Simulation summary

compound	case	method	remark	result
peroxide center from intrinsic hole trapping (q = +2) in amorphous indium-gallium-zinc oxide with a metal atom ratio of 2:1:2	on atoms within a few Å of an O site at the top of the valence band, originally bonded to In at 2.06 Å, In at 2.08 Å, Zn at 2.09 Å, Zn at 2.20 Å	HISS	a learned potential made the glass; not checked against measurements, and a related check on crystals missed; a single hole may be bound too weakly; one site in one model; a lower form of another sort isn't counted	correlation energy U including structural relaxation -0.68 eV
N on O's site in amorphous In-Zn oxide (In:Zn = 1:2)	at an O site originally bonded to Zn at 1.88 Å, In at 2.03 Å, In at 2.05 Å	DD-PBE0	a learned potential made the glass; not checked against measurements, and a related check on crystals missed; a single hole may be bound too weakly; one site in one model	correlation energy U including structural relaxation 0.06 eV
an O vacancy near the interface of Hf0.5Zr0.5O2/SiO2 on Si(001)	3.7 Å into the amorphous Hf0.5Zr0.5O2 from interface 3, the second interface of SiO2 with Hf0.5Zr0.5O2, at a site bonded to 2 Hf + 1 Zr	r2SCAN	one site in one model; not converged with the cell's size; a lower structure may be missing; the same calculation in HSE06 missed its lab check	effective electron correlation energy, U_eff, of the defect in charge state +1 0.02 eV
C vacancy near the interface of SiO2 on 4H-SiC(11-20)	0.8 Å into the 4H-SiC from interface 2, at a site bonded to 1 O + 3 Si	HSE06	one site in one model; not converged with the cell's size; a charge may be bound only by the small cell; an unsure charge correction; this method missed its lab check	effective electron correlation energy, U_eff, of the defect in charge state -3 2.25 eV